Calculated properties

* ordered Ba$_{0.5}$Ca$_{0.5}$HfO$_{3}$ [P4/mmm]: PBEsol frequency of the lowest Γ-point optical mode (negative values denote imaginary frequencies) -148.3 cm-1
* w-AlN, (0001) in-plane biaxial strain of +1%: PBEsol computed E$_{gap}$ 3.94 eV; vs measured: unstrained AlN (wurtzite, P63mc): band gap = 6.02 eV (298 K)
* SbTaP2I2 [P-6m2], at a pressure of 1 GPa: PBEsol DOS within ~0.2 eV of E$_{F}$ 0.422 states/eV per atom
* Au$_{4}$Si$_{3}$ [R$\bar{3}$m]: PBE+D3 (remark: doubtful: it relaxed to a cell whose proportions differ from the given one's by over 8%) volume per atom 18.2 Å³/atom